Cd5Te4Cl2 (P-4m2) by r²SCAN+rVV10 => average volume per atom 32 Å³/atom
Hf3W2ReGe3 (Amm2) by linear response in r²SCAN => λ 1.04
Y3InC (Pm-3m, #221) by r2SCAN => mass per unit volume 5.49 g/cc, formation energy with respect to competing phases -96 meV atom⁻¹, E_coh 5.17 eV/atom, DOS at the Fermi level 0.07 per eV per atom
NaAlGe (P4/nmm) by r2SCAN => plasmonic quality factor −ε1/ε2 at 300 nm 0.31, power reflection coefficient at 300 nm 61 %, visible light transmittance of a film 10 nm thick 34 %, reflectance contrast between polarisations at 300 nm 18 points
LiIr2Al (Fm-3m, #225) by r2SCAN => net magnetization 0.0 μB per atom
chlorine monofluoride (ClF) (P21/c, #14) by HSE06 => calculated electronic band gap 3.8 eV
Ta2SiTe2 (R3m, #160) by r²SCAN+rVV10 => α_sol (flat surface) 57 %, plasmonic quality factor −ε1/ε2 at 633 nm 0.00, power reflection coefficient at 633 nm 43 %, visible light transmittance of a film 10 nm thick 43 %, reflectance contrast between polarisations at 633 nm 15 points, intermediate principal plasma energy normalized to the largest 1
KLiSe (P4/nmm, #129), carriers: electrons by PBEsol, with HSE06's band energies => electron mobility μe along the most favorable axis, from full electron–phonon matrix elements 81 cm2/V·s, ab-plane electron mobility μe for tetragonal, trigonal or hexagonal symmetry 81 cm2/V·s, electron mobility μn parallel to c (tetragonal, trigonal or hexagonal symmetry) 80 cm2/V·s, electron weighted mobility μw (mobility × DOS mass^(3/2)) 12 cm2/V·s, electron momentum relaxation time 14 fs, percentage of n-type resistivity due to acoustic-phonon scattering, rounded to the nearest 5% 0.0 %
ordered ZrNI0.5Cl0.5 (R3m, #160) by r²SCAN+rVV10 => formation energy -1.9 eV/atom
Li5Pt3Sb3 (I-4m2) by r2SCAN => net magnetization 0.0 μB per atom
Li4MgInSn4 (P4/mmm) by r2SCAN => mass per unit volume 5.03 g/cc, formation energy with respect to competing phases 51 meV atom⁻¹, E_coh 2.62 eV/atom, DOS at the Fermi level 0.33 per eV per atom
CoPtP (P4/nmm, #129) by r2SCAN => mass per unit volume 12.58 g/cc, formation energy with respect to competing phases 50 meV atom⁻¹, E_coh 5.02 eV/atom, DOS at the Fermi level 0.24 per eV per atom
In4V2O7 (P-3m1, #164) by r²SCAN+rVV10 => average volume per atom 17 Å³/atom
W2O3Cl6 (Cmm2, #35) by an independent-particle absorption spectrum (r²SCAN+D4, shifted to HSE06's gap) => high-frequency dielectric constant ε∞ in the independent-particle approximation 4.25, Δn(ω→0) in the IPA 0.289, independent-particle refractive index in the long-wavelength limit 2.06, calculated offset of the absorption edge above Eg 0.08 eV
SnO(SO4) (C2/c, #15) by r²SCAN+rVV10 => ΔEQ(¹¹⁹Sn) 2.80 mm/s
Li2Be(CN2)2 (P42/mcm) by HSE06 => clamped-ion dielectric permittivity ε(∞) 2.59, frequency of the lowest-lying optic mode at the zone centre 64 cm^-1, maximum phonon frequency ω_max at Γ (with NAC) 2308 cm^-1
Pd2CuAl3 (P-3m1) by r²SCAN, for the best-conducting or the mean polarisation => lowest plasmon energy for the most conductive or the average polarisation 17.91 eV
V2Pd (P4/nmm, #129) by r2SCAN => α_sol (flat surface) 36 %, plasmonic quality factor −ε1/ε2 at 633 nm 0.10, power reflection coefficient at 633 nm 63 %, visible light transmittance of a film 10 nm thick 15 %, reflectance contrast between polarisations at 633 nm 3 points, mean interband contribution to Im ε between 800 and 2500 nm 51.8
CsPt2S3 (R-3m, #166) by r²SCAN+rVV10 => net magnetization 0.0 μB per atom
LuYRh2 (P4/mmm, #123) by r²SCAN with the coupling to phonons => linear specific heat coefficient at the r2SCAN level 3.99 mJ/(mol K²)
MgHgIn (P4mm), wavelength: 250, thickness: 10 by PBEsol => lowest of the three principal plasma energies 7.40 eV, power reflection coefficient at 250 nm 84 %, plasmonic quality factor −ε1/ε2 at 250 nm 4.18, lightness L* 95, CIE a* 0.00, CIE 1976 colour parameter b* 0.00
Sn3TaS8 (P-3m1) by PBEsol => mass per unit volume 4.79 g/cc, DOS at the Fermi level 0.34 per eV per atom
RbIrPbH6 (R3m, #160) by at 0 K, r²SCAN => largest component of the clamped Pockels tensor 26.91 pm/V, clamped (n³r)_max 282.8 pm/V, maximum clamped n³r/ε (ε along the applied field) 16.94 pm/V
(NO2)BF4 (I-4) by optB86b-vdW => formation energy -1.8 eV/atom